rhombohedral InAgCuTlCl6 (R3) was studied in GGA-PBEsol, where its Debye temperature from elastic wave velocities equals 127.9 K.
Within M11-L, monoclinic Cd3Se2Te (C2) (using the Hg3Se2Te cell parameters) is found to have a calculated min. direct gap of 1.085 eV.
Within r2SCAN+SOC, tetragonal PdW4Si5 (P4/mmm) is found to have a heat of formation of 0.11 eV atom⁻¹.
tetragonal ScLiO2 (I-42d) was studied in DD-RSH-CAM, where its calculated band gap Eg equals 8.18 eV.
rhombohedral Mg4KSb3 (R-3m) ((0001) in-plane biaxial strain of +2%) was studied in WC, where its cell volume per atom equals 31.0 Å^3/atom.
BaCaZn2Ge2 (Imm2) was studied in PET-OMat-S (machine-learned potential), where its cell volume per atom equals 25.6 Å^3/atom.
Within HSE, Ba2LaNbO6 (I4/m) (+1.6% uniaxial strain along [100], other dimensions held) is found to have a ⟨dNN⟩ of 2.191 Å, a distance from lanthanum to the closest atom in its first coordination shell of 2.368 Å and a maximum first-shell bond length around lanthanum of 2.409 Å.
Within LAK, tetragonal ZnCdMg6 (I4/mmm) is found to have a heat of formation of 0.01 eV atom⁻¹.
tetragonal Ta2ZrN (P4/nmm) was studied in vdW-DF2, where its heat of formation equals -0.93 eV atom⁻¹.
hexagonal CoCN2 (P6_3/mmc) was studied in PBEsol+DMFT, where its maximum dynamically screened moment of a d shell in the paramagnetic state equals 0.281 μB, its largest equal-time local magnetic moment of any d shell equals 1.326 μB and its ratio of the quasiparticle effective mass to the band mass equals 1.592.
Al2Ga4PAs5 (Pmm2) was studied in r2SCAN+rVV10 (remark: doubtful: it includes the strain energy of another functional's geometry), where its heat of formation equals -0.50 eV atom⁻¹.
Within r²SCAN, tetragonal Al5Cu2Ru3 (P4/mmm) is found to have a heat of formation of -0.57 eV atom⁻¹.
Within HSE12s, VP2 (P6/mmm) is found to have a N(E) within ~0.2 eV of EF of 0.436 states/eV per atom and a Fermi-surface average of vF of 6.465 10⁵ m/s.
Within r2SCAN+rVV10, orthorhombic Nb8AsP7 (Cmm2) (pressure: 3 GPa) is found to have a cell volume per atom of 15.8 Å^3/atom.
Ta3Pd2 (I4/mmm) (+2% biaxial strain in the (001) plane) was studied in r2SCAN-L, where its N(E) within ~0.2 eV of EF equals 0.766 states/eV per atom and its average in-plane stress (tensile positive) equals 5.206 GPa.
rhombohedral Hg4MgSe2Te3 (R3m) (using the CdHg4Se2Te3 cell parameters) was studied in GGA-PBEsol (remark: without LO-TO splitting), where its ω_max(Γ) equals 257 cm^-1.
Within LDA, infinite-layer NiLaO2 ((001) in-plane biaxial strain of -2.4%) is found to have a cell volume per atom of 12.0 Å^3/atom.
Within vdW-DF-cx, tetragonal Bi2GaIn (I-42d) (remark: doubtful: it includes the strain energy of another functional's geometry) is found to have a heat of formation of 0.09 eV atom⁻¹.
tetragonal ZnAg2Br4 (I-4) was studied in r2SCANh, where its cell volume per atom equals 29.5 Å^3/atom.
Within LDA, monoclinic AlInNa2Se2S2 (C2) is found to have a hole effective mass mh* harmonically averaged over directions of 0.578 m_0 and an E_mix (ref. Na2InAlSe4 and Na2InAlS4, both I-4) of 2.069 meV/atom.
trigonal Zn2Cd3MgSe6 (P3m1) was studied in TM (remark: doubtful: it includes the strain energy of another functional's geometry), where its heat of formation equals -0.65 eV atom⁻¹.
Within r²SCAN, monoclinic NbGaO4 (C2/m) ((010) in-plane biaxial strain of +1.5%) is found to have a strain energy of 5.216 meV/atom and an average in-plane stress (tensile positive) of 4.317 GPa.
trigonal ZrGeC2 (P3m1) was studied in GLLB-SC, where its hole effective mass mh* harmonically averaged over directions equals 1.314 m_0.
trigonal Ti3WN4 (P3m1) was studied in GGA-PBEsol, where its cell volume per atom equals 11.8 Å^3/atom.